DFT results

With ωB97M-V/SMD//B3LYP-D4, we obtain for the intermediate in the aqueous cleavage of the Si-O bond of Si(CH3)2(OH)-OSi(OH)3 (a cluster model of a low-k organosilicate) by HF2⁻ with NH4⁺ (3 further explicit waters, etchant at 1 mol/L, its parts already together, associative path; at this point: adduct) a Si-O Wiberg bond order (bond to the leaving group) of 0.69, an intrinsic atomic orbital charge on the central Si of 1.69 e, an intrinsic atomic orbital charge on the leaving O of -1.00 e and a Si-F Wiberg bond order (new bond) of 0.36.

With rev-vdW-DF2, we obtain for the dissociation of adsorbed AlH(acac) into adsorbed AlH and adsorbed acac on Al/Ru-terminated RuAl(110) (acac: acetylacetonate) (remark: DFT didn't follow the whole path) a Al-O distance in the transition state (breaking bond) of 1.89 Å, a magnitude of the transition state's imaginary frequency (rigid slab) of 136 cm-1, a net Bader charge on the adsorbate in the transition state of -0.32 e and a zero-point correction to the forward barrier of -0.09 eV.

With RPBE//rev-vdW-DF2, we obtain for the reaction Ni(dmap)2* → Ni(dmap)* + dmap* on Al/Ni-terminated NiAl(110) precovered with 11.0 H per nm² (1.64 nm² cell, dmap: 1-dimethylamino-2-propoxide) (remark: the barrier may be far too high, as the path may not begin at the reactant's lowest pose; the saddle has no imaginary mode on a rigid slab; the surface itself rearranges; a lower path may have been missed; any barrier to entering the layer is left out; DFT didn't follow the whole path) an energy of the transition state relative to the gas-phase reactant of 0.65 eV.

Calculations on a Si atom (bonded to 1 O at 1.65 Å, 2 N at 1.75 to 1.80 Å and 1 Si at 2.48 Å; 1.4 Å from the defect's centre; 3.8 Å into the amorphous Si4O5N2 from the interface) at an O vacancy (charge 0; 4.2 Å into the amorphous Si4O5N2 from the interface) in a stack of Si₄O₅N₂ layer on the (001) surface of silicon with HSE06 (remark: one small model of the interface) yield an intrinsic-atomic-orbital (IAO) charge of Si (ground state) of 1.23 e.

Calculations on the reaction Cu(acac)2(g) + HCOOH(g) → Cu(s) + Hacac(g) + CH3C(CH2)OH(g) + CH2CO(g) + CO2(g) (Hacac: acetylacetone (enol), acac: acetylacetonate) with RPBE//rev-vdW-DF2 (remark: this method missed its lab check, putting depositions too far uphill) yield an electronic reaction energy of 0.26 eV, a reaction free energy with each gas at 1 bar (200 °C) of -1.43 eV, a reaction free energy with each gas at 1 bar (300 °C) of -1.75 eV and a reaction free energy with each gas at 1 bar (400 °C) of -2.06 eV.

With HISS, we obtain for gallium substituting for hafnium near the interface of amorphous HfO₂ on amorphous In₃GaZn₂O₈ (layer: amorphous HfO₂, distance from interface 1: 1.9 Å, bonded atoms: 8 O) (remark: one site in one model; includes a wider rearrangement of the stack; involves a charge at which the stack's own anions bond to each other; not converged with the cell's size; the same calculation in HSE06 missed its lab check) an effective correlation energy U (charge 0) of -1.32 eV.

With optB88-vdW//rev-vdW-DF2, we obtain for the reaction Mo((CH3)3CN)2(N(CH3)2)2* → Mo((CH3)3CN)(N(CH3)2)2* + (CH3)3CN* on Mo(321) precovered with 1.8 (CH3)3CN per nm² (slab cell with a surface area of 1.67 nm²) (remark: the same calculation in rev-vdW-DF2 missed its lab check on clean surfaces' barriers; the clean surface's value is doubtful) an energy of the transition state less that on the clean surface, both relative to the gas of 1.08 eV.

Calculations on As on C's site next to Be on C's site in C [Fd-3m] (in its lowest form at each charge) with DD-r²SCAN yield a relaxation volume (charge -1, Fermi level at the valence band top) of 13.9 Å³, a relaxation volume (charge -1, Fermi level at the conduction band bottom) of 13.0 Å³, a slope of the formation energy with tensile biaxial strain in the (001) plane (charge -1, Fermi level at the valence band top) of -726 meV/%, a slope of the formation energy with tensile strain under uniaxial stress along [110] (charge -1, Fermi level at the valence band top, minimum over orientations) of -379 meV/% and a slope of the formation energy with tensile strain under uniaxial stress along [110] (charge -1, Fermi level at the valence band top, maximum over orientations) of -339 meV/%.

Calculations on the (N_O–Hᵢ) defect complex in bixbyite yttrium oxide (charge 0, C1 symmetry, atom: the defect's H, with 1 N and 3 Y as neighbours) with r2SCAN yield an on-site force constant (stiffest axis, with all other atoms held) of 37.3 eV/Å², an on-site force constant (middle axis, with all other atoms held) of 2.91 eV/Å², an on-site force constant (softest axis, with all other atoms held) of 1.78 eV/Å² and a harmonic zero-point energy with H less that with D of 84 meV.

Calculations on the reaction O-SbCl2* + H2S → O-SbCl(SH)* + HCl (co-reactant's ligand exchange; following O-H* + SbCl3 → O-SbCl2* + HCl; the grafted Sb is bonded to one O of the surface) on α-cristobalite SiO2(101) with 4.9 single silanols per nm² (1.63 nm² cell) with ωB97M-V//r²SCAN+rVV10 (remark: r2SCAN+rVV10 missed its lab check on barriers; a higher saddle may lie on the way) yield an activation barrier (from the adsorbed state) of 0.91 eV, a transition-state energy (relative to the separated reactants) of 0.48 eV, a reverse barrier (from the adsorbed products) of 0.26 eV and an overall barrier (largest rise from any state to a later one, desorption included) of 0.91 eV.

With harmonic transition-state theory on r²SCAN+rVV10//rev-vdW-DF2, we obtain for the elementary step SiH₂Cl₂* → SiHCl₂* + H* on RuSi(110) (CsCl structure, Ru/Si termination) precovered with 7.2 Cl nm⁻² (slab cell with a surface area of 0.97 nm²) (remark: the same calculation in rev-vdW-DF2 missed its lab check on clean surfaces' barriers; the layer rearranges into a higher form than its reference, and a lower one may exist; the surface itself rearranges) a log10 of the forward rate constant in s⁻¹ (200 °C) of 8.6, a log10 of the forward rate constant in s⁻¹ (300 °C) of 9.4 and a log10 of the forward rate constant in s⁻¹ (400 °C) of 10.0.

Calculations on the elementary step CCCHO* + * → CCCO* + H* on Rh(100) with rev-vdW-DF2 (remark: this method missed its lab check) yield an activation barrier from the adsorbed reactant of 0.97 eV.